{"formula": "isolated slab with 8 metal-atom layers built from bulk ferroelectric Pca21 HfO2 in the (101) orientation", "case": "polar axis ∥ c, double-sided HF adsorption at 3 per 36 Å² per face", "xc": "r2SCAN+rVV10", "remark": "not checked against measurements; includes the effect of the field from its faces' net charge; the bare film is only metastable; it may have no barrier to the lower form; only metastable", "adsorption energy per HF relative to the bare film (negative if favorable) [eV]": -2.210}
{"formula": "a free-standing (100) film of 8 cation layers cut from tetragonal (P42/nmc) Hf0.5Zr0.5O2", "case": "indexed on a 3.6 × 3.6 × 5.2 Å cell, Hf and Zr in alternate planes, with 1 × (O replaced by 2 F) on each face per 37 Å² cell", "xc": "one-shot HSE06 on r2SCAN+rVV10 orbitals and geometries", "remark": "not checked against measurements; the bare film is only metastable; it may have no barrier to the lower form; only metastable", "ΔE per O → 2 F exchange vs. the bare slab (HF in, H2O out, negative if favorable) [eV]": -3.087, "Δ(E_vac − E_VBM) relative to the bare film (bulk VBM, mean of the two faces) [eV]": 1.15}